Task: estimate the HISS result for Mg3PbH2 in Cmcm (remark: without LO-TO splitting).
Answer: highest zone-center phonon 1354 cm⁻¹

Task: estimate the r²SCAN+rVV10 result for CoV3TiZr in R3m.
Answer: density of states within about 0.2 eV of the Fermi level 0.695 states/eV per atom

Task: estimate the r²SCAN result for Mn2FeSi2 in Immm (in the FeTi2Si2 lattice).
Answer: density of states within about 0.2 eV of the Fermi level 0.490 states/eV per atom, spin polarisation near the Fermi level -0.09 %, shear modulus (Hill average) 29.19 GPa, Young's modulus (Hill average) 75.11 GPa, largest spin moment on one atom 3.587 μB and Poisson's ratio (Hill average) 0.287

Q: What does GGA-PBEsol give for hexagonal diterbium trioxide (+2% (0001) biaxial strain, out-of-plane dimension fixed) (remark: doubtful: the cells may be in different spin or electronic states, so their differences needn't come from the stated change)?
A: The mean distance to the nearest neighbour is 2.312 Å and the longest distance from Tb to its first shell of neighbours is 2.595 Å.

Task: estimate the LDA result for TePCl in P3m1.
Answer: electron effective mass 0.18 electron masses

Task: estimate the r²SCAN result for scheelite-type barium tungsten oxide in I41/a (biaxially strained by +2% in the (100) plane).
Answer: volume 17.2 Å³ per atom

Task: estimate the RPA@r²SCAN result for WTiSi2C4 in P3m1 (P3m1 order with 40% unlike pairs).
Answer: energy relative to the P3m1 order with 20% unlike pairs 74.24 meV/atom

Task: estimate the r²SCAN result for BaSiP2O8 in C2/m.
Answer: volume 12.5 Å³ per atom

Task: estimate the SevenNet-0 (machine-learned potential) result for Zr5Mn4Ru in P4/mmm.
Answer: bulk modulus 168 GPa

Q: What does r²SCAN give for Mo2WSi2C5 in P3m1?
A: The volume is 11.8 Å³ per atom.

Task: estimate the TASK result for Al2In4Sb3As3 in P-4m2 (biaxially strained by +2.4% in the (001) plane).
Answer: onset of strong absorption (10 per μm) 2.100 eV, reflectance at 589 nm 32.01 %, refractive index at 193 nm 1.358 and extinction coefficient at 193 nm 2.415

Q: What does HSE06 give for Y4SnS7 in P-3m1?
A: The computed band gap is 2.07 eV.